optPBE-vdW gives ordered In₀.₄Sc₀.₆N (No. 160) an average electron effective mass of 0.24 m₀. r²SCAN0 gives B₃PAsSb (No. 156) (-0.75% isotropic strain within the (0001) plane) a calculated smallest valence-to-conduction band gap at the same k-point of 3.168 eV.